Simulation summary

[r²SCAN molecular dynamics] partially Cl-substituted H–Si(111), one H per top Si atom before 5.2 H→Cl exchanges per nm², one impact of a neutral 50 eV Ar atom, normal incidence, impact parameters 1.16 Å to Cl (2.0 Å above the surface) and 1.16 Å to Si (0.1 Å below), slab at 0 K, depth measured from the topmost host atom, positive inward (remark: one trajectory, not a mean): kinetic energy (KE) of the substrate atoms at a simulation time of 0.8 fs = 0.00 eV, kinetic energy (KE) of the substrate atoms at a simulation time of 5 fs = 0.00 eV, kinetic energy (KE) of the substrate atoms at a simulation time of 9.2 fs = 0.00 eV, kinetic energy (KE) of the substrate atoms at a simulation time of 13.5 fs = 0.18 eV, kinetic energy (KE) of the substrate atoms at a simulation time of 18.1 fs = 2.54 eV, kinetic energy (KE) of the substrate atoms at a simulation time of 19.1 fs = 3.77 eV
[r²SCAN molecular dynamics] GaN(0001) with 0.75 ML Cl (three per four top-layer Ga atoms), one impact of a neutral 35 eV Ar atom, incidence angle 0° from the normal, aiming point displaced 0.1 Å from the centre of the widest gap between the outermost atoms, closest approach of the incident line 0.89 Å to Ga 0.1 Å down and 0.96 Å to N 0.7 Å down from the top, substrate temperature 0 K, depths taken below the uppermost host atom, with negative values above it (remark: one trajectory, not a mean): kinetic energy (KE) of the substrate atoms at a simulation time of 512.9 fs = 8.30 eV